{"compound": "tetragonal perovskite PbVO3", "system": "(001) face", "method": "r²SCAN+rVV10", "surface energy per unit area [J m-2]": 0.94}
{"compound": "ordered Cs0.25K0.25Na0.5Li3SiO4", "space_group": "I4/m", "method": "r²SCAN", "heat of formation [eV per atom]": -2.51}
{"compound": "Nb2Bi2O", "space_group": "I4/mmm", "method": "r²SCAN+rVV10", "volume per atom [Å³/atom]": 23.5}
{"compound": "FeAl", "space_group": "P4/mmm", "method": "r²SCAN, from the Fermi surface", "⟨ħω_p⟩ [eV]": 4.73}
{"compound": "ordered HgGe0.5Si0.5As2", "space_group": "I-4", "system": "interstitial H (H_i)", "method": "r²SCAN+rVV10, against HSE06's band edges", "defect formation energy of interstitial hydrogen in the +1 charge state for E_F at the top of the valence band [eV]": 1.07}
{"compound": "NbCuAg", "space_group": "P4/nmm", "system": "(001) face", "method": "RPBE", "RPBE ΔE_ads(*O) [eV]": 2.13}
{"compound": "Sc4Mg3Si2", "space_group": "P2/m", "method": "r²SCAN", "remark": "the magnetic order is undecided", "largest atomic magnetic moment [Bohr magnetons]": 0.06, "μ_0M [T]": 0.01, "magnitude of the spin polarisation P at the Fermi energy [%]": 2}
{"compound": "ordered K0.25Na0.75PtAsS2", "space_group": "P1", "method": "HSE06", "computed band gap [eV]": 2.48}
{"compound": "Hf3N4", "space_group": "Fd-3m", "measured": "Hf3N4 (cubic (c-Hf3N4), I-43d): density = 13.06 g/cm³", "method": "r²SCAN", "ρ_calc [g/cm3]": 10.63, "decomposition energy (negative if stable) [meV atom⁻¹]": 17, "E_coh per atom [eV per atom]": 7.32}
{"compound": "TlGdSe2", "space_group": "P63/mmc", "system": "neutral vacant Se site (Va_Se), Se-rich", "method": "r²SCAN", "defect formation energy [eV]": 4.32}
{"compound": "Ba3(BO3)2", "space_group": "R-3c", "method": "G0W0@r²SCAN", "G0W0-corrected r2SCAN minimum direct band gap [eV]": 6.92, "lowest direct bandgap relative to the fundamental bandgap (one-shot GW from r2SCAN) [eV]": 0.03}
{"compound": "Tb2MgNi9Zn3B3", "space_group": "R-3m", "method": "r²SCAN", "heat of formation [eV per atom]": -0.48}